{"formula": "Ta₄In", "sg": "C2/m", "xc": "DFT (r2SCAN)", "CIE 1976 lightness": 79, "a*": -1, "b* value": 3, "CIE 1976 a,b chroma": 3}
{"formula": "YAg₃Al", "sg": "P2₁/m", "xc": "DFT (r2SCAN)", "ħω_p (intraband, unscreened) [eV]": 4.05, "minimum unscreened plasma energy over polarizations [eV]": 3.10, "first (lowest) plasmon energy [eV]": 11.29, "−Re(ε)/Im(ε) at a wavelength of 633 nm": 0.75, "solar absorptance αs (opaque) [%]": 34, "T_lum (film thickness 10 nm) [%]": 32}
{"formula": "LaIr2Ga3", "sg": "Cmcm", "xc": "DFT (r2SCAN)", "σ_abs/V for a small spherical nanoparticle in water at λ = 400–700 nm [μm²/μm³]": 20, "σ_abs/V for a small spherical nanoparticle in water at λ = 700–1350 nm [μm²/μm³]": 5.4}
{"formula": "MnC5O5I", "sg": "Cmcm", "xc": "r2SCAN+U+rVV10", "a-axis hole mass mh,a [mₑ]": 5.1, "hole effective mass along [010] [mₑ]": 12, "hole effective mass along the c axis [mₑ]": 48}
{"formula": "RbTl4Np3O12", "sg": "Im-3m", "xc": "hybrid DFT (HSE06)", "theoretical bandgap [eV]": 0.00}
{"formula": "Mg3InSn4", "sg": "P4/mmm", "xc": "DFT (r2SCAN)", "mean Mg Bader volume [Å³]": 8.1, "mean In Bader volume [Å³]": 27.1, "mean Sn Bader volume [Å³]": 35.9}
{"formula": "NaAg3Cl4", "sg": "I-42m", "xc": "r2SCAN+rVV10", "formation energy per atom [eV/atom]": -0.97}
{"formula": "K6SbO5Br", "sg": "F-43m", "xc": "r2SCAN+rVV10 shifted to the HSE06 gap", "n∞": 1.61, "ion-clamped dielectric constant": 2.59, "index of refraction at 589 nm": 1.65, "optical absorption edge at 1 μm⁻¹ (direct transitions only) [eV]": 2.59, "theoretical absorption edge offset above Eg [eV]": 0.06, "optical absorption edge at 10 μm⁻¹ (direct transitions only) [eV]": 4.68}
{"formula": "WP3O9", "sg": "Cc", "xc": "r2SCAN+U shifted to the HSE06 gap", "n∞": 1.67, "ion-clamped dielectric constant": 2.79, "index of refraction at 589 nm": 1.69, "optical birefringence (λ → ∞)": 0.023, "birefringence at 589 nm": 0.024, "Abbe number Vd": 53}
{"formula": "Sr₂Sc₂Sb₂S", "sg": "I4/mmm", "xc": "r2SCAN+rVV10", "modulus of elasticity in shear [GPa]": 27.7, "modulus of elasticity [GPa]": 71.0, "transverse contraction ratio": 0.28, "density [g/cm^3]": 4.54, "bulk modulus (K) [GPa]": 53.7, "universal anisotropic index": 1.1}
{"formula": "C₁₂H₁₉Ga", "sg": "P1̄", "xc": "r2SCAN+rVV10", "dNN(C–H) [Å]": 1.08, "distance between nearest carbon atoms [Å]": 1.39, "dNN(Ga–C) [Å]": 1.96}
{"formula": "Ti₂V₂C₃", "sg": "C2/m", "xc": "DFT (r2SCAN)", "Ti 3d PDOS per atom integrated over occupied states": 2.8, "DOS-weighted average of E − EF over occupied Ti 3d states [eV]": -2.90, "V 3d PDOS per atom integrated over occupied states": 3.8, "DOS-weighted average of E − EF over occupied V 3d states [eV]": -2.79, "C 2p PDOS per atom integrated over occupied states": 3.3, "DOS-weighted average of E − EF over occupied C 2p states [eV]": -4.01}
{"formula": "FrAg₃S₂", "sg": "P3̄m1", "xc": "r2SCAN+rVV10", "effective mass of electrons in the (001) plane [mₑ]": 0.56, "electron effective mass along the c axis [mₑ]": 0.53}
{"formula": "Y₁₂Ru₆Bi", "sg": "Im3̄", "xc": "DFT (r2SCAN)", "total spin mag. moment incl. SO coupling [μB per formula unit]": 1.69}
{"formula": "Ba₂TeO₅", "sg": "C2/c", "xc": "r2SCAN shifted to the HSE06 gap", "n∞": 1.91, "ion-clamped dielectric constant": 3.65, "index of refraction at 589 nm": 1.94, "optical birefringence (λ → ∞)": 0.021, "birefringence at 589 nm": 0.022, "Abbe number Vd": 39}
{"formula": "Ru₄O₃F₉", "sg": "P1", "xc": "DFT (r2SCAN)", "stiffness matrix element C44 [GPa]": 75.0, "stiffness matrix element C55 [GPa]": 74.0, "stiffness matrix element C66 [GPa]": 52.1, "stiffness matrix element C14 [GPa]": -39.6, "stiffness matrix element C15 [GPa]": 5.9, "stiffness matrix element C16 [GPa]": -4.5}
{"formula": "(ClO₂)BF₄", "sg": "Cc", "xc": "r2SCAN+rVV10", "stiffness matrix element C11 [GPa]": 35.5, "stiffness matrix element C12 [GPa]": 7.4, "stiffness matrix element C13 [GPa]": 22.1, "stiffness matrix element C22 [GPa]": 28.7, "stiffness matrix element C23 [GPa]": 10.5, "stiffness matrix element C33 [GPa]": 40.2}
{"formula": "CoRuIr₂", "sg": "I4/mmm", "xc": "DFT (r2SCAN)", "electronic DOS at the Fermi energy [per eV per atom]": 1.09}
{"formula": "CsAgF₅", "sg": "Immm", "xc": "DFT (r2SCAN)", "valence-band separation Ev1 − Ev2 within the VBM spin channel [eV]": 0.74}
{"formula": "Ca8N4S", "sg": "F-43m", "xc": "DFT (r2SCAN)", "mean Bader charge on calcium atoms [e]": 1.36, "mean Bader charge on nitrogen atoms [e]": -2.09, "mean Bader charge on sulfur atoms [e]": -1.62}
{"formula": "RaY₂Mn₂O₇", "sg": "I4/mmm", "xc": "r2SCAN+U", "cell volume per atom [Å³/atom]": 12.8}
{"formula": "Sc6Cu5Ga", "sg": "Cmmm", "xc": "DFT (r2SCAN)", "λ_dip (reflectance) [nm]": 480, "R at the reflectance dip [%]": 34}
{"formula": "LaMn₂C₂", "sg": "I4/mmm", "xc": "DFT (r2SCAN)", "absorptive part of the interband relative permittivity at 3 eV": 9.9, "absorptive part of the interband relative permittivity at 5 eV": 11}
{"formula": "SrYMg₂", "sg": "P4/mmm", "xc": "DFT (r2SCAN)", "σ_abs/V for a small spherical nanoparticle in water at λ = 400–700 nm [μm²/μm³]": 24, "σ_abs/V for a small spherical nanoparticle in water at λ = 700–1350 nm [μm²/μm³]": 8.6}